First-principles data

GGA-PBEsol run on MoHfV2O8 (Cmm2, no. 35), (100) surface, t_film = 9.8 Å finished: magnetic moment = 0.16 μB/atom
HSE run on Ni2H (P-3m1, no. 164), (10-11) surface, t_film = 9.6 Å finished: magnetic moment = 0.51 μB/atom